Simulation summary

At the DFT (LDA) level, Au substituting for Pt in Ca2PtSi in R3m (1 in 7) shows a N(E) within ~0.4 eV of E_F of 0.644 states/eV per atom.
At the DFT-PBEsol level, a (100)-oriented surface of Eu2CN2Cl2 in C2/m (14.2 Å film) shows an electron affinity (EA) of 1.52 eV.
According to DFT-PBEsol, Cs2RbFeF6 in Fm-3m has an average volume per atom of 19.4 Å^3/atom.
At the r2SCAN+rVV10 level, W3Mo in P4/mmm shows a N(E) within ~0.4 eV of E_F of 0.454 states/eV per atom.
At the DFT-r2SCAN level, a (11-20)-oriented surface of Na4AgCl5 in R-3m (7.9 Å film) shows an ionization potential of 5.61 eV.
According to r2SCAN+D3(BJ), a two-dimensional crystal of TaSn3S2Se6 in P2/m (2 layers) has a N(E) within ~0.2 eV of E_F of 0.148 states/eV per atom.
At the DFT-HSE06 level, Co substituting for Ga in orthorhombic perovskite LaGaO3 (1 in 8) (remark: doubtful: two programs disagree under PBEsol) shows an energy of substitution of 1.67 eV.
According to PET-OMAD-S (machine-learned potential), In4SeS in C2/m has an average volume per atom of 24.8 Å^3/atom.